wolfram, La substitutional, 1 in 32 by DFT (r2SCAN) => substitution energy 4.58 eV
tetragonal Al1 Mg1 Sn2 Sr1 in I-4m2, no. 119, Ga on the Sn site, 1 in 10 by r2SCAN+SOC (remark: doubtful: it includes the strain energy of another functional's geometry) => substitution energy -0.01 eV
CsCl-type IrAl, Sb on the Al site, 1 in 16 by DFT-LDA (remark: doubtful: it includes the strain energy of another functional's geometry) => substitution energy 4.36 eV
tetragonal digallium trisulfide in I4_1md, no. 109, Co on the Ga site, 1 in 16 by DFT (r2SCAN) => substitution energy 2.02 eV
yuanjiangite (AuSn), Li on the Au site, 1 in 16 by DFT (PBEsol) => substitution energy -0.38 eV
tetragonal Mg5 Pt1 Zn4 in P4/mmm, no. 123, Li on the Mg site (next to 6 Mg and 8 Zn), 1 in 20 by DFT (r2SCAN) => substitution energy -0.17 eV
trigonal Ca1 In1 Zn1 in P31m, no. 157, Ag on the Zn site, 1 in 9 by r2SCAN+rVV10 => substitution energy 0.07 eV
InAlAsSb in Pm, P substituting for Sb (next to 1 Al and 3 In), 1 in 6 by PET-OMat-S (machine-learned potential) => substitution energy -0.56 eV
monoclinic diantimony triselenide in P2_1/m, no. 11, Br on the Se site (site 3 of 3), 1 in 24 by rev-vdW-DF2 (remark: doubtful: it includes the strain energy of another functional's geometry) => substitution energy -0.30 eV
Ruddlesden-Popper distrontium titanate in I4/mmm, no. 139, W on the Ti site, 1 in 9 by DFT (PBEsol) => substitution energy 3.54 eV
Hf6GeAs2 in P31m, Ti substituting for Hf (12-fold site), 1 in 18 by hybrid DFT (HSE06) (remark: doubtful: it includes the strain energy of another functional's geometry) => substitution energy -0.25 eV
rhombohedral C3 N1 S3 Sc8 in R-3m, no. 166, Y on the Sc site (6-fold site), 1 in 16 by DFT (PBEsol) => substitution energy 0.59 eV
chalcopyrite silver aluminium diselenide in I-42d, no. 122, Na on the Ag site, 1 in 10 by r2SCAN+D3(BJ) (remark: doubtful: it includes the strain energy of another functional's geometry) => substitution energy -1.88 eV
Hf3ZrS5Te3 in Pm, Bi substituting for Te (next to 2 Hf and 1 Zr), 1 in 6 by MACE-MPA-0+D3(BJ) (machine-learned potential) => substitution energy 1.16 eV
hexagonal Ga1 La3 Mn1 S7 in P6_3, no. 173, Se on the S site (site 1 of 3), 1 in 14 by r2SCAN+rVV10 (remark: not the ground state) => substitution energy 0.57 eV
tetragonal Co2 Y1 Zr1 in P4/mmm, no. 123, Hf on the Zr site, 1 in 8 by DFT (PBEsol) => substitution energy -0.14 eV
monoclinic In1 S1 Sb1 in C2/m, no. 12, Te on the S site, 1 in 12 by r2SCAN+D3(BJ) => substitution energy 0.70 eV
PbSnSSe in P21/m, P substituting for Se, 1 in 8 by hybrid DFT (HSE06) (remark: doubtful: it includes the strain energy of another functional's geometry) => substitution energy 1.64 eV
trigonal Bi4 Si1 Te7 in P-3m1, no. 164, Pb on the Bi site (site 1 of 2), 1 in 16 by PET-MAD-S 1.6 (machine-learned potential) (remark: doubtful: it includes the strain energy of another functional's geometry) => substitution energy -0.41 eV
Gd2Ge2O7 in P1, Ga substituting for Ge (site 4 of 4), 1 in 8 by MACE-MPA-0 (machine-learned potential) => substitution energy 0.82 eV
Hf2ZrC2N in P3m1, Nb substituting for Hf (next to 3 C and 3 N), 1 in 8 by r2SCAN+SOC => substitution energy 1.33 eV
chalcopyrite-type zinc tin diphosphide, Lu on the Sn site, 1 in 10 by DFT (PBEsol) => substitution energy -0.56 eV
orthorhombic Al1 Au1 Ta2 in Immm, no. 71, Cu on the Au site, 1 in 9 by optPBE-vdW (remark: doubtful: it includes the strain energy of another functional's geometry) => substitution energy 0.66 eV
cubic Co7 Ge6 Hf4 in Im-3m, no. 229, Ir on the Co site (6-fold site), 1 in 14 by SevenNet-l3i5 (machine-learned potential) => substitution energy -0.19 eV